Calculated properties

At the LAK on r2SCAN geometries level, an O atom (of a hydroxyl; neighbours Zn at 2.02 Å (which has 4 O), In at 2.15 Å (6 O), In at 2.26 Å (6 O); H at 1.003 Å; 1.0 Å from the defect) at interstitial H (charge +1; as a hydroxyl; nearest metals Zn at 2.2 Å, Zn at 2.5 Å, In at 2.6 Å, In at 2.6 Å and In at 2.8 Å) in amorphous In-Zn oxide (In:Zn = 1:2) (remark: such values missed their lab check; a learned potential made the glass) shows a NQCC C_Q for ¹⁷O of -4.58 MHz and an electric field gradient asymmetry parameter of 0.32.

At the r²SCAN level, an O atom (bonded to 3 In and 1 Ga; 3.99 Å from the defect) at interstitial H (charge -1; as a hydroxyl; nearest metals In at 2.6 Å, In at 2.8 Å, In at 2.8 Å, In at 2.8 Å and Ga at 2.8 Å) in indium gallium oxide (amorphous, 2 In per 1 Ga) (remark: such values missed their lab check; a learned potential made the glass; metals trap two of the electrons, and in HSE06 such forms are almost never as stable as charge +1; includes a lasting rearrangement of the glass) shows a NQCC C_Q for ¹⁷O of 3.65 MHz and an electric field gradient asymmetry parameter of 0.24.

According to HSE06 on r2SCAN geometries, an O atom (bonded to 3 In and 1 Zn; 3.96 Å from the defect) at an O vacancy (charge +2; the missing O was bonded to 4 In; nearest metals In at 1.7 Å, In at 2.5 Å, In at 2.7 Å, In at 2.7 Å and Zn at 3.5 Å) in indium zinc oxide (amorphous, 1 In per 1 Zn) (remark: such values missed their lab check; a learned potential made the glass; the structure isn't a minimum in HSE06) has a NQCC C_Q for ¹⁷O of -3.04 MHz.

At the r²SCAN level, an O atom (bonded to 4 Zn at 1.94 to 2.03 Å) in indium zinc oxide (amorphous, 1 In per 5 Zn) (defect-free, quenched sample 4) (remark: such values missed their lab check; a learned potential made the glass) shows a NQCC C_Q for ¹⁷O of -2.07 MHz and an electric field gradient asymmetry parameter of 0.25.